Compound	Space group	Theory	Result
TiP2O6F2	P-3m1, no. 164	vdW-DF3-opt2	interlayer sliding barrier 8.94 meV/Å²; sliding barrier ΔE_slide (larger value if there are two inequivalent gaps) 8.94 meV/Å²
KNaAl2Te4	P4/mcc	DFT-HSE06	theoretical smallest direct band-gap energy Eg,dir 2.23 eV
Sr3SnGeN2	P2_1/m, no. 11	DFT-PBEsol	average volume per atom 23 Å³ per atom
LuAgSe2	P3m1, no. 156	DFT-HSE06	average volume per atom 26 Å³ per atom